DFT results

1. InMnF3 in Ama2, (100) surface, 6.1 Å film: PBEsol (remark: not the ground state) conduction band minimum below the vacuum level 3.17 eV
2. (11-20) ordered Cd0.5Hg0.5S0.25Te0.75 surface in #160, film thickness 11.2 Å: PBEsol+D3(BJ) conduction band minimum below the vacuum level 4.26 eV
3. GaCl in #12, sheet, 4 monolayers: MS0 conduction band minimum below the vacuum level 3.85 eV
4. (11-20) Ba2AuP surface in #166, film thickness 9.3 Å: r2SCAN+D3(BJ) conduction band minimum below the vacuum level 2.37 eV
5. Hf2SnSe6, Pb_Sn in a sheet, 1 of 4 replaced: r2SCAN+rVV10 conduction band minimum below the vacuum level 5.97 eV
6. (100) CaZrV2O8 surface in #119, film thickness 7.0 Å: PBEsol conduction band minimum below the vacuum level 4.69 eV
7. CaO2 in C2/c, (010) surface, 7.1 Å film: HISS conduction band minimum below the vacuum level 1.13 eV
8. LuVO4, (001) film, approximately 8 Å thick, indexed in the unit cell of the ordered structure: PBEsol conduction band minimum below the vacuum level 4.93 eV
9. Sr2GeNAs in P21/m, (010) surface, 5.9 Å film: PBEsol conduction band minimum below the vacuum level 2.60 eV
10. (010) Mg2ZnTe3 surface in #9, film thickness 13.4 Å: LDA conduction band minimum below the vacuum level 3.89 eV
11. (10-10) NiGaF6 surface in #148, film thickness 5.6 Å: HSE06 (remark: doubtful: this k-mesh is coarse for a metal) conduction band minimum below the vacuum level 7.86 eV
12. YHBrI in P63mc, sheet, 3 layers: optB88-vdW (remark: doubtful) conduction band minimum below the vacuum level 2.82 eV
13. Cs2YbCl4 in I4/mmm, (100) surface, 10.6 Å film: PBEsol conduction band minimum below the vacuum level 1.36 eV
14. YSc2In2N5 in I4/mmm, (110) surface, 7.0 Å film: PBEsol conduction band minimum below the vacuum level 3.51 eV
15. SrHgO2, (11-20) film, ≈12 Å thick, Hg → Cd substitution at the outermost Hg sites: PBEsol+D3(BJ) conduction band minimum below the vacuum level 2.37 eV
16. (110) ZnSnBi2 surface in #122, film thickness 9.1 Å: HSE06 conduction band minimum below the vacuum level 4.15 eV
17. (100) RbKCaH4 surface in #107, film thickness 4.4 Å: HSE06 conduction band minimum below the vacuum level 0.63 eV
18. (100) ordered Cd0.2Hg0.4Zn0.4Se surface in #44, film thickness 8.3 Å: HSE06 conduction band minimum below the vacuum level 4.24 eV
19. Sc2S2Te in Immm, (010) surface, 12.6 Å film: r2SCAN conduction band minimum below the vacuum level 4.19 eV
20. (11-20) RbZnP surface in #194, film thickness 4.1 Å: r2SCAN conduction band minimum below the vacuum level 1.37 eV
21. (11-20) MgAcReO6 surface in #149, film thickness 10.5 Å: TASK conduction band minimum below the vacuum level 4.97 eV
22. (100) CaAl2Te4 surface in #125, film thickness 12.0 Å: r2SCAN conduction band minimum below the vacuum level 3.82 eV
23. (100) Ca2CdAsBi surface in #36, film thickness 8.9 Å: HISS+SOC conduction band minimum below the vacuum level 3.23 eV
24. AuAlS2 in P2/c, (010) surface, 14.1 Å film: r2SCAN conduction band minimum below the vacuum level 3.73 eV
25. (100) Na3CrO4 surface in #121, film thickness 5.0 Å: r2SCAN+rVV10 conduction band minimum below the vacuum level 2.09 eV
26. Al2B4N5P in R3, sheet, 2 layers: LDA (remark: doubtful) conduction band minimum below the vacuum level 4.61 eV
27. SrAlSiH, (11-20) film, ≈8 Å thick, H → Cl substitution at the outermost H sites: HSE06 conduction band minimum below the vacuum level 3.46 eV
28. (100) Sr2In2O5 surface in #12, film thickness 19.2 Å: HSE06 conduction band minimum below the vacuum level 1.98 eV
29. (001) Lu2Te3 surface in #70, film thickness 6.3 Å: r2SCAN conduction band minimum below the vacuum level 3.59 eV
30. La2OS2, (010) film, ~8 Å thick, indexed on the ordered crystal's axes, outermost S replaced by Se: HSE06 conduction band minimum below the vacuum level 2.76 eV
31. (11-20) ZnInAsTe surface in #160, film thickness 6.4 Å: LDA conduction band minimum below the vacuum level 4.43 eV
32. (11-20) CsRhSe2 surface in #164, film thickness 7.7 Å: r2SCAN+D3(BJ)-ATM conduction band minimum below the vacuum level 2.57 eV